Computed values

Q: What does r²SCAN give for an O atom (neighbours Zn at 2.05 Å (which has 4 O), In at 2.14 Å (5 O), In at 2.17 Å (6 O), In at 2.43 Å (5 O); 2.58 Å from the defect) at an O vacancy (charge +1; the missing O was bonded to 1 In, 1 Ga and 1 Zn; nearest metals In at 1.9 Å, Zn at 2.1 Å, Ga at 2.3 Å, In at 3.0 Å and In at 3.4 Å) in amorphous InGaZnO4 (remark: a learned potential made the glass; it may ionize in a larger cell; this form is never the stable one in HSE06)?
A: The N_s↑ − N_s↓ in the atom's PAW sphere is 0.006 electrons and the p-electron spin moment of the atom within its PAW sphere is 0.047 electrons.

Task: estimate the CCSD(T)//ωB97X-D3(BJ) result for Br atom elimination from SiHCl2Br upon gas-phase electron capture to leave the SiHCl2⁻ anion (remark: not checked against measurements).
Answer: 0 K thermochemical threshold energy 1.62 eV

Task: estimate the r2SCAN+rVV10 on rescaled rev-vdW-DF2 geometries result for a single Mg dopant replacing a host atom 2.2 Å under the Ta(110) surface (remark: the same calculation in rev-vdW-DF2 missed its lab check on pure metals; run without spin, though it may be magnetic).
Answer: substitution energy of Mg for Ta relative to bulk Mg and bulk Ta 1.38 eV and E_seg (vs. equivalent site 4.6 Å deep, negative when this site is preferred) 0.29 eV

Q: What does CCSD(T)//ωB97X-D3(BJ) give for dissociative electron ionisation of an isolated WH2F3 molecule giving neutral WH2F2, F⁺ and 2 outgoing electrons (remark: not checked against measurements; a ground state's spin is unsure)?
A: The 0 K thermochemical threshold energy is 22.05 eV.

Task: estimate the LC-ωPBE-D3(BJ)/SMD//B3LYP-D4 result for Hf-O bond breaking by HF(aq) in HfO2 modeled as a Hf(OH)3-OHf(OH)3 cluster (3 further explicit waters, etchant at 1 mol/L, a path on which the metal first binds the new group) (remark: this method missed its lab check; the metal has fewer neighbors than in many solids, so may react far more easily than its film; the metal may hold too few waters; ωB97M-V's barriers on metals are below measured ones; forms with a further bridge, which can be much lower, were left out).
Answer: effective activation Gibbs energy at 25 °C (maximum rise above the lowest preceding minimum, reactants included) 57.1 kJ mol⁻¹ and log10 of the Eyring rate constant per bond (s⁻¹) at 25 °C and 1 M etchant 2.8

Task: estimate the harmonic transition-state theory on r2SCAN+rVV10//rev-vdW-DF2 result for AlBr2I* → AlBr2* + I* on the Al-terminated Al3Ti(110) surface (remark: the same calculation in rev-vdW-DF2 missed its lab check on barriers; no saddle was found on the path).
Answer: base-10 logarithm of the forward reaction rate constant in s⁻¹ at 200 °C 12.8, base-10 logarithm of the forward reaction rate constant in s⁻¹ at 300 °C 13.0, base-10 logarithm of the forward reaction rate constant in s⁻¹ at 400 °C 13.1, base-10 logarithm of the per-site reverse rate constant in s⁻¹ at 300 °C and unit coverages 12.4 and log10 of the reaction probability per incident gas molecule at 300 °C 0.0

Task: estimate the LAK on r2SCAN geometries result for an O atom (bonded to 3 In at 2.00 to 2.10 Å) in amorphous indium gallium zinc oxide with an atomic ratio of In:Ga:Zn = 2:2:1 (defect-free, quenched sample 1) (remark: such values missed their lab check; a learned potential made the glass).
Answer: nuclear quadrupole coupling constant C_Q of ¹⁷O 4.14 MHz

Q: What does DFT-LDA give for wurtzite AlN with Zn on 33.3% of the cation sites and Ta on 16.7% of the cation sites (stress-free, one quasi-random Al24Zn16Ta8N48 cell) (remark: functionals disagree widely)?
A: The clamped static relative permittivity perpendicular to the c axis is 10.91 and the ε_zz (static, z ∥ c) at constant strain is 18.82.